compound; functional; remark; Br–Si distance in the transition state, breaking bond [Å]; magnitude of the imaginary vibrational wavenumber at the saddle point, slab kept rigid [cm^-1]; net atomic Bader charges summed over the adsorbate in the transition state [e]; ΔZPE‡ (forward) [eV]
SiH2Br2_ads → SiH2Br_ads + Br_ads on silicon-terminated Mo5Si3(110); rev-vdW-DF2; it probably has a faster way to split; 2.90; 116; -0.46; 0.01